Calculated properties

[r²SCAN ΔSCF] wurtzite gallium nitride, P replacing Ga, charge +2, atom: Ga with 4 N at 1.92 to 2.07 Å, 3.2 Å from the defect (remark: such values missed their lab check, which had only other elements): core-level Ga 2p binding-energy shift (relative to the perfect crystal) = 1.00 eV, initial-state part of the Ga 2p shift (relative to the perfect crystal) = 1.00 eV, final-state (screening) part of the Ga 2p shift (relative to the perfect crystal) = 0.00 eV
[r²SCAN ΔSCF] amorphous oxide with a metal composition of In:Ga:Zn = 1:3:6, Ga atom (with a share of the trapped electrons; neighbours O at 1.89, 1.92 and 1.97 Å; nearest metal Ga at 2.41 Å; 1.69 Å from the defect) at an O vacancy holding one H (charge -1; as H on metal; the missing O was bonded to 1 In, 2 Ga and 1 Zn; nearest metals Ga at 1.7 Å, Ga at 1.7 Å, Zn at 1.9 Å, In at 2.6 Å and Ga at 3.2 Å) (remark: not checked against measurements; a learned potential made the glass; metals trap two of the electrons, and in HSE06 such forms are almost never as stable as charge +1; without the cell's charged background, about 0.2 eV higher per unit of positive charge): core-level Ga 2p binding-energy shift (relative to its element's mean in the defect-free film) = -0.20 eV
[r²SCAN ΔSCF] InGaZnO4 with an amorphous structure, Ga atom (with a share of the trapped electrons; neighbours O at 1.89, 1.92, 1.95 and 1.96 Å; nearest metal In at 2.62 Å; 1.95 Å from the defect) at an O vacancy (charge 0; the missing O was bonded to 2 In and 2 Ga; nearest metals In at 1.6 Å, Ga at 2.0 Å, Ga at 2.4 Å, In at 2.6 Å and Zn at 2.9 Å) (remark: not checked against measurements; a learned potential made the glass): core-level Ga 2p binding-energy shift (relative to its element's mean in the defect-free film) = -0.19 eV
[HSE06 ΔSCF on r²SCAN geometries] amorphous oxide with a metal composition of In:Ga:Zn = 2:3:1, Ga atom (neighbours O at 1.84, 1.87 and 1.94 Å; H at 1.61 Å; nearest metal Ga at 2.96 Å; 1.61 Å from the defect) at an O vacancy holding one H (charge +1; as H on metal; the missing O was bonded to 1 In and 2 Ga; nearest metals Ga at 1.7 Å, In at 2.0 Å, Ga at 2.8 Å, Ga at 2.9 Å and Ga at 3.3 Å) (remark: not checked against measurements; a learned potential made the glass; without the cell's charged background, about 0.2 eV higher per unit of positive charge): core-level Ga 2p binding-energy shift (relative to its element's mean in the defect-free film) = 0.17 eV
[PBEsol ΔSCF on HSE06 geometries] SiO2/GaN stack with interfaces on the polar GaN faces, Ga atom (bonded to 4 N at 1.94 to 1.97 Å; 4.9 Å from the defect's centre; 5.9 Å into the GaN from the interface at the Ga face (0001) of GaN) at interstitial H (charge -1; 5.2 Å into the GaN from the interface at the Ga face (0001) of GaN) in a stack (remark: atoms' shifts narrowly missed their lab check; one small model of the interface): core-level Ga 2p binding-energy shift (relative to the same atom without the defect) = -0.28 eV, initial-state part of the Ga 2p shift (relative to the same atom without the defect) = -0.28 eV, final-state (screening) part of the Ga 2p shift (relative to the same atom without the defect) = 0.00 eV
[r²SCAN ΔSCF] amorphous In-Ga oxide (In:Ga = 1:5), Ga atom (neighbours O at 1.86, 1.89, 1.98 and 2.03 Å; H at 1.69 Å; nearest metal Ga at 2.96 Å; 1.69 Å from the defect) at an O vacancy holding one H (charge +1; as H on metal; the missing O was bonded to 1 In and 3 Ga; nearest metals Ga at 2.0 Å, In at 2.3 Å, Ga at 2.4 Å, Ga at 2.9 Å and In at 3.6 Å) (remark: not checked against measurements; a learned potential made the glass; without the cell's charged background, about 0.2 eV higher per unit of positive charge): core-level Ga 2p binding-energy shift (relative to its element's mean in the defect-free film) = -0.11 eV
[r²SCAN ΔSCF] amorphous Ga-Zn-O with Ga:Zn = 2:1, Ga atom (neighbours O at 1.80, 1.88, 1.88 and 1.90 Å; nearest metal Zn at 3.04 Å), melt-quench model no. 2, without defects (remark: not checked against measurements; a learned potential made the glass): core-level Ga 2p binding-energy shift (relative to its element's mean in the defect-free film) = -0.20 eV
[LAK ΔSCF on r²SCAN geometries] amorphous oxide with a metal composition of In:Ga:Zn = 1:1:4, Ga atom (with a share of the trapped electrons; neighbours O at 1.84, 1.86 and 1.90 Å; nearest metal Zn at 2.51 Å; 1.63 Å from the defect) at an O vacancy (charge 0; the missing O was bonded to 1 Ga and 2 Zn; nearest metals Zn at 1.5 Å, Ga at 1.6 Å, Zn at 1.8 Å, Zn at 3.4 Å and In at 3.6 Å) (remark: not checked against measurements; a learned potential made the glass): core-level Ga 2p binding-energy shift (relative to its element's mean in the defect-free film) = -0.66 eV
[r²SCAN ΔSCF] amorphous Ga2O3, Ga atom (neighbours O at 1.86, 1.88 and 1.90 Å; H at 1.56 Å; nearest metal Ga at 2.90 Å; 1.56 Å from the defect) at an O vacancy holding two H (charge 0; as two H on metals; the missing O was bonded to 3 Ga; nearest metals Ga at 1.7 Å, Ga at 1.9 Å, Ga at 2.1 Å, Ga at 2.9 Å and Ga at 3.2 Å) (remark: not checked against measurements; a learned potential made the glass): core-level Ga 2p binding-energy shift (relative to its element's mean in the defect-free film) = 0.43 eV
[HSE06 ΔSCF on r²SCAN geometries] amorphous oxide with a metal composition of In:Ga:Zn = 1:2:1, Ga atom (with a share of the trapped electrons; neighbours O at 1.90, 1.90 and 1.91 Å; nearest metal In at 2.68 Å; 1.75 Å from the defect) at an O vacancy holding one H (charge -1; as H on metal; the missing O was bonded to 1 In and 2 Ga; nearest metals In at 1.6 Å, Ga at 1.7 Å, Ga at 2.0 Å, Zn at 3.4 Å and In at 3.8 Å) (remark: not checked against measurements; a learned potential made the glass; metals trap two of the electrons, and in HSE06 such forms are almost never as stable as charge +1; without the cell's charged background, about 0.2 eV higher per unit of positive charge): core-level Ga 2p binding-energy shift (relative to its element's mean in the defect-free film) = -0.51 eV
[r²SCAN ΔSCF] zinc-blende GaP (F-43m), vacancy of Ga, charge -3, atom: Ga with 4 P at 2.31 to 2.39 Å, 3.8 Å from the defect (remark: such values missed their lab check, which had only other elements): core-level Ga 2p binding-energy shift (relative to the perfect crystal) = -1.02 eV, initial-state part of the Ga 2p shift (relative to the perfect crystal) = -1.01 eV, final-state (screening) part of the Ga 2p shift (relative to the perfect crystal) = -0.01 eV
[r²SCAN ΔSCF] amorphous oxide with a metal composition of In:Ga:Zn = 1:1:2, Ga atom (neighbours O at 1.81, 1.88 and 1.96 Å; H at 1.57 Å; nearest metal Zn at 2.79 Å; 1.57 Å from the defect) at an O vacancy holding two H (charge 0; as two H on metals; the missing O was bonded to 1 In, 1 Ga and 2 Zn; nearest metals In at 1.9 Å, Zn at 2.4 Å, Zn at 2.4 Å, Ga at 2.7 Å and Zn at 3.4 Å) (remark: not checked against measurements; a learned potential made the glass; includes a lasting rearrangement of the glass): core-level Ga 2p binding-energy shift (relative to its element's mean in the defect-free film) = 0.05 eV